DFT results

r2SCAN meta-GGA gives CaNb(BO3)2 in R-3 an elastic shear modulus of 50.4 GPa, a modulus of elasticity of 134 GPa, a Poisson's ratio (μ) of 0.32, a ρ of 3.76 g/cm3, a bulk modulus of elasticity of 120 GPa and a universal elastic anisotropy (A_U) of 1.5.